In2PSb (Cm), (010) surface, 8.8 Å film by HSE06 → calculated energy band gap 1.61 eV
KNa4I5 (Immm), neutral I vacancy (site 2 of 3), 30-atom cell, from the pure elements by rSCAN (remark: doubtful: it includes the strain energy of another functional's geometry) → E_form 3.98 eV